When a surface Hf atom (bonded to 6 O, and to Cl of the adsorbate; 1.6 Å below the adsorbate-free surface's top heavy atom; one of 2 alike) beside the adsorbed product of the step O-H* + TiCl4 → O-TiCl3* + HCl on hydroxylated (-111) surface of monoclinic HfO2 with 2.3 terminal and 2.3 bridging OH groups per nm² (coverage 0.76 per nm²) is calculated with r2SCAN ΔSCF on r2SCAN+rVV10 geometries (remark: its lab check passed, but had no case like this; its calibration, in a metal, may not carry over; the product may have lower forms; less sure for a transition metal in a compound), the Hf 4f7/2 BE (vs. E_vac of the adsorbate-free surface, one-point calibration to experiment) is 21.56 eV.